Computed values

Within PET-MAD-S 1.6 (machine-learned potential), Ag2KCs3Sb2 (Pm) ((001)-plane biaxial strain: -3%) is found to have an energy relative to the unstrained cell of 3.913 meV/atom and a mean in-plane stress, positive in tension of -0.500 GPa.
beta-Si3N4 ((0001)-plane biaxial strain: +1%) was studied in PET-OMat-S+D3(BJ) (machine-learned potential), where its energy relative to the unstrained cell equals 3.519 meV/atom and its mean in-plane stress, positive in tension equals 5.339 GPa.
Within MACE-MPA-0 (machine-learned potential), PdCo (P-6m2) (-1.5% [0001] uniaxial strain) is found to have an energy relative to the unstrained cell of 2.702 meV/atom and a uniaxial stress, positive in tension of -4.309 GPa.
ordered PtS1.4Se0.6 (P3m1) (-1.6% [1-100] uniaxial strain) was studied in rev-vdW-DF2, where its energy relative to the unstrained cell equals 2.134 meV/atom and its uniaxial stress, positive in tension equals -2.228 GPa.
Within PBE+D3(BJ), MoSnS4 (P-6m2) ((0001)-plane biaxial strain: -1%) is found to have an energy relative to the unstrained cell of 3.133 meV/atom and a mean in-plane stress, positive in tension of -2.484 GPa.
Pt8GeSi3 (P2/m) (+1% biaxial strain in the (001) plane, other dimensions held) was studied in LDA (remark: doubtful: it includes the strain energy of another functional's geometry), where its energy relative to the unstrained cell equals 9.885 meV/atom.
Within PBE, Al4SbPAs2 (Pm) ((001)-plane biaxial strain: -3%) is found to have an energy relative to the unstrained cell of 20.90 meV/atom and a mean in-plane stress, positive in tension of -4.755 GPa.
Within MACE-MPA-0 (machine-learned potential), hcp Au (P6_3/mmc) ([1-100]–[0001] shear strain: +3.6%) is found to have an energy relative to the unstrained cell of 1.472 meV/atom and a shear stress of 0.726 GPa.